Task: estimate the DFT-HSE06 result for Ti$_2$CSb (R-3m).
Answer: calculated E$_{gap}$ 0.00 eV

Task: estimate the DFT-PBEsol result for Cd$_4$MgS$_3$Te$_2$ (R3m).
Answer: average volume per atom 27.8 Å3/atom

Q: What does DFT-HSE06 give for Hf$_2$WN (Immm) (remark: without LO-TO splitting)?
A: The highest Γ-point phonon frequency is 753 cm-1.

Q: What does DFT-HSE06 give for TiGaAl$_2$ (I4/mmm)?
A: The density of states within about 0.2 eV of the Fermi energy is 0.291 states/eV per atom, the mean magnitude of the group velocity on the Fermi surface is 7.051 10⁵ m/s, the G$_H$ is 91.83 GPa, the Young's modulus (Voigt–Reuss–Hill average) is 217.5 GPa, the single-crystal elastic constant C11 is 211.1 GPa and the single-crystal elastic constant C12 is 101.2 GPa.

Task: estimate the DFT-HSE06 result for La$_2$AgIn$_3$ (P3m1).
Answer: formation energy per atom -0.63 eV/atom

Task: estimate the DFT-HSE06 result for CaYZn$_2$Ge$_2$ (P-3m1).
Answer: frequency of the lowest Γ-point optical mode (negative values denote imaginary frequencies) 81.38 cm-1

Q: What does DFT (LDA) give for CuInSiTe$_4$ (I-4)?
A: The m$_h$* (harmonic average over directions) is 0.213 m_0.

Task: estimate the DFT-r2SCAN result for HfTi$_2$SnC$_4$ (P3m1).
Answer: average volume per atom 14.4 Å3/atom

Q: What does DFT-HSE06 give for Rb$_4$I$_3$BrF$_4$ (Amm2)?
A: The average bond length from I to its 2 closest atoms is 2.602 angstrom.

Q: What does optB88-vdW give for AlSBr (Pmn2$_1$)?
A: The average volume per atom is 25.6 Å3/atom.

Task: estimate the DFT-PBEsol result for InGa$_2$AsBi$_2$ (I-4m2) (remark: metallic, and in good metals electrons carry most of the heat; the lattice part leaves out scattering by electrons, so may be too high).
Answer: frequency of the lowest Γ-point optical mode (negative values denote imaginary frequencies) 15.96 cm-1, directionally averaged lattice thermal conductivity κ$_L$ at 300 K 2.484 W m⁻¹ K⁻¹, 300 K lattice thermal conductivity (LTC) transverse to the c axis 2.799 W m⁻¹ K⁻¹ and mean κ$_{lat}$ of the monoisotopic crystal at T = 300 K 2.490 W m⁻¹ K⁻¹

Task: estimate the DFT-HSE06 result for Ca$_2$Co$_4$B$_4$ON (Cmmm).
Answer: frequency of the lowest Γ-point optical mode (negative values denote imaginary frequencies) 173.2 cm-1

Q: What does DFT-r2SCAN give for WPt$_3$ (P6$_3$/mmc)?
A: The average volume per atom is 15.3 Å3/atom.

Task: estimate the DFT-PBEsol result for SiSnGe$_2$O$_8$ (Imm2).
Answer: m$_h$* (harmonic average over directions) 1.318 m_0, G$_H$ 122.9 GPa, Young's modulus (Voigt–Reuss–Hill average) 312.8 GPa, Voigt-Reuss-Hill Poisson ratio ν$_{VRH}$ 0.273 and longitudinal wave velocity of the polycrystalline aggregate 8.103 km s⁻¹

Q: What does DFT-PBEsol give for NaSrIrH$_6$ (P3m1) (remark: without LO-TO splitting)?
A: The highest Γ-point phonon frequency is 2033 cm-1.

Q: What does PET-OMAD-S (machine-learned potential) give for Li$_2$BeSi (F-43m)?
A: The longitudinal wave velocity of the polycrystalline aggregate is 8.568 km s⁻¹, the S-wave velocity of the polycrystalline material is 5.335 km s⁻¹ and the θ$_D$^el is 773.0 K.

Task: estimate the MS-B86bl result for PtNi5 (P-6m2) (+1.5% biaxial strain in the (0001) plane).
Answer: magnetic moment per atom 0.72 μB/atom

Task: estimate the DFT (LDA) result for MgHfN2 (P3m1).
Answer: calculated E$_{gap}$ 2.36 eV

Q: What does DFT-PBEsol give for MgNbPt2 (P4/mmm)?
A: The formation energy per atom is -0.75 eV/atom.

Q: What does GLLB-SC give for BaSeBr (Immm) (-4.5% uniaxial strain along [010])?
A: The calculated E$_g$^dir is 2.973 eV.

Task: estimate the DFT-r2SCAN result for In$_3$Ga$_5$P$_2$As$_6$ (R3m).
Answer: m$_h$* (harmonic average over directions) 0.114 m_0

Q: What does PBEsol+D3(BJ) give for SrB$_2$C$_2$ (I4/mcm)?
A: The formation energy per atom is -0.33 eV/atom.

Q: What does EAM (force field) give for NiCuAl$_2$ (P-6m2) (remark: doubtful: it relaxed to a cell whose proportions differ from the given one's by over 8%)?
A: The bulk modulus K is 74 GPa.

Task: estimate the AM05 result for TiCrN$_2$ (P4/mmm).
Answer: density of states within about 0.4 eV of the Fermi energy 0.496 states/eV per atom, spin polarization near the Fermi level 24.59 % and largest local spin magnetic moment μ$_{spin}$ 2.309 Bohr magnetons